Crystal	Space group	Case	Method	Ionisation energy [eV]
Ga2NP	P3m1	(11-20) surface, 7.0 Å film	PBE+D3(BJ)	5.3
dibasic lead sulfate (Pb₃SO₆)	P2₁/m, No. 11	atomically thin sheet, 2L	optB88-vdW	6.5
gallium monoselenide	-	atomically thin sheet	DFT (PBE)	5.6
wurtzite beryllium monoxide(10-10) surface	-	thickness t = 9.3 Å	AM05	7.4